Calculated properties

According to HSE06 ΔSCF on r²SCAN+rVV10 geometries, a surface Al atom (bonded to 4 O, and to N of the adsorbate; 1.7 Å below the adsorbate-free surface's top heavy atom) beside intact adsorbed ZrCp(NMe2)3 on amorphous Al2O3 with 7.2 OH per nm² (coverage 0.45 per nm²) (remark: its lab check passed, but had no case like this; one small patch, and a learned potential made the glass; the surface is metastable, as it has a lower form; at best metastable, as a reacted form is lower; a bond of the surface opens) has an Al 2p3/2 relative binding energy (substrate line set to zero) of 0.31 eV.
According to HSE06 ΔSCF on r²SCAN+rVV10 geometries, a surface Al atom (bonded to 3 N, and to F of the adsorbate; 0.1 Å below the adsorbate-free surface's top heavy atom) beside reacted hexafluoroacetylacetone (enol) (split into C5H2F5O2 (on Al and N) and F (on Al)) on bare AlN(10-10) (coverage 1.08 per nm²) (remark: its lab check passed, but had no case like this; other products may be lower) has an Al 2p3/2 relative binding energy (substrate line set to zero) of 0.94 eV.